Formula & Symmetry & System & Functional & Remark & γ_surf [J m⁻²] \\
\hline
cubic intermetallic LiYPtPb & F-43m & (100) facet & DFT-r2SCAN & may be polar & 1.05 \\
cubic intermetallic Li2MgPt & Fm-3m & (311) facet & DFT-PBE & perhaps lowered by a distortion & 0.71 \\